First-principles data

A neutral Cd vacancy in CsCuCdSe2 in C2/m (30-atom cell, from the pure elements) was studied in r²SCAN, where its formation energy equals 2.10 eV.
A neutral missing Cd atom (V_Cd) (site 3 of 6) in Cd6 Mg1 Se6 Te1 in R3m, no. 160 (42 atoms per supercell, pure elements as reference) was studied in r²SCAN, where its formation energy equals 3.96 eV.
A neutral missing Ti atom (V_Ti) in P1 Rh1 Ti1 in P31m, no. 157 (27 atoms per supercell, pure elements as reference) was studied in GGA-PBEsol, where its formation energy equals 3.10 eV.
A neutral Sn-on-Ta antisite in Ti3TaSn2 in P-3m1 (54-atom cell, from the pure elements) was studied in WC (remark: doubtful: it includes the strain energy of another functional's geometry), where its formation energy equals 0.89 eV.
Neutral La on the Cu site (La_Cu) (8-fold site) in Cu4 Ga6 La1 in P-6m2, no. 187 (33 atoms per supercell, pure elements as reference) was studied in GGA-PBEsol, where its formation energy equals 2.14 eV.
Within r²SCAN, neutral Cr on the Ir site (Cr_Ir) (site 2 of 2) in Cr1 Ir6 Ti1 in P-6m2, no. 187 (24 atoms per supercell, pure elements as reference) (remark: doubtful: the cells may be in different spin or electronic states, so their differences needn't come from the stated change) is found to have a formation energy of 0.21 eV.
Within r2SCAN+D4, a neutral missing S atom (V_S) in F1 Na1 O4 S1 Zn1 in C2/c, no. 15 (32 atoms per supercell, pure elements as reference) is found to have a formation energy of 14.27 eV.
The neutral Cu interstitial (Cu_i) in Cs1 Fe1 Mo2 O8 in P-3, no. 147 (36 atoms per supercell, pure elements as reference) was studied in GGA-PBEsol (remark: not the ground state), where its formation energy equals 0.71 eV.
A neutral Cu vacancy in Ir4Cu3O12 in Im-3 (38-atom cell, from the pure elements) was studied in PET-OMAD-S (machine-learned potential), where its formation energy equals 1.34 eV.
A neutral Sn-on-Si antisite (site 2 of 2) in SnSi2Ge3 in P21 (24-atom cell, from the pure elements) was studied in HSE (remark: doubtful: it includes the strain energy of another functional's geometry), where its formation energy equals 0.24 eV.
A neutral missing Ba atom (V_Ba) (site 2 of 2) in Ba3 Ca1 Ir2 O9 in P-3m1, no. 164 (30 atoms per supercell, pure elements as reference) was studied in MACE-MPA-0 (machine-learned potential), where its formation energy equals 6.27 eV.
Within LDA, a neutral missing Se atom (V_Se) (site 2 of 5) in Cd6 Pb2 Se5 Te3 in P1, no. 1 (32 atoms per supercell, pure elements as reference) (remark: doubtful: it includes the strain energy of another functional's geometry) is found to have a formation energy of 2.61 eV.